Within DFT-LDA, CsYCdBr6 [P312] is found to have a mean electron effective mass of 0.53 m_e.

BaCdF<sub>4</sub> [#36] was studied in vdW-DF-C09, where its mean electron effective mass equals 0.55 m_e.

KBaAs [#194] was studied in r2SCAN meta-GGA, where its mean electron effective mass equals 0.35 m_e.

NaZnTeH [#166] was studied in TASK, where its mean electron effective mass equals 0.34 m_e.

Within HSE06+D3(BJ), PSeBr [#160] is found to have a mean electron effective mass of 0.45 m_e.

LaAgSeTe [R-3m] was studied in r2SCAN+SOC, where its mean electron effective mass equals 0.68 m_e.

BaCaAuP [#216] was studied in r2SCAN meta-GGA, where its mean electron effective mass equals 0.17 m_e.

Sc2Ga3AlN6 [Cmmm] was studied in r2SCAN meta-GGA, where its mean electron effective mass equals 0.27 m_e.

ordered Cs<sub>0.5</sub>Na<sub>0.5</sub>AgSe [#164] was studied in MS-PBEl (remark: doubtful: the gap is so narrow that the bands may be inverted), where its mean electron effective mass equals 0.05 m_e.

Within rVV10, PCl2Br [P1] is found to have a mean electron effective mass of 0.47 m_e.

LiSr2AuO4 [P4/mmm] was studied in DFT (PBEsol), where its mean electron effective mass equals 1.06 m_e.

Within optPBE-vdW, SiTeS [#46] is found to have a mean electron effective mass of 0.55 m_e.

CdGe<sub>2</sub>I<sub>6</sub> [#12] was studied in r2SCAN+rVV10 (remark: doubtful), where its mean electron effective mass equals 0.41 m_e.

IrAsTe [Pca21] was studied in BEEF-vdW, where its mean electron effective mass equals 1.35 m_e.

AgGaPH [P3m1] was studied in r2SCAN meta-GGA, where its mean electron effective mass equals 0.31 m_e.

Ca<sub>2</sub>ScTaO<sub>6</sub> [#87] was studied in BEEF-vdW, where its mean electron effective mass equals 0.93 m_e.

Within DFT-LDA, Te<sub>5</sub>Se<sub>3</sub>O<sub>18</sub> [#146] is found to have a mean electron effective mass of 1.69 m_e.

Within r2SCAN meta-GGA, cadmium metastannate [#12] is found to have a mean electron effective mass of 0.22 m_e.

diphosphorus trisulfide [#62] was studied in optB88-vdW, where its mean electron effective mass equals 0.35 m_e.

SrMgZn<sub>2</sub>H<sub>7</sub>F [#38] was studied in r2SCAN meta-GGA, where its mean electron effective mass equals 0.37 m_e.

Within DFT (PBEsol), rubidium aluminate [#122] is found to have a mean electron effective mass of 0.37 m_e.

CsRbSrTe2O8 [R3m] was studied in r2SCAN+D3(BJ), where its mean electron effective mass equals 0.50 m_e.

Within mBJ, VInPF<sub>6</sub> [#143] (remark: doubtful) is found to have a mean electron effective mass of 2.26 m_e.

Li2TlRhO4 [P2/m] was studied in r2SCAN meta-GGA, where its mean electron effective mass equals 0.69 m_e.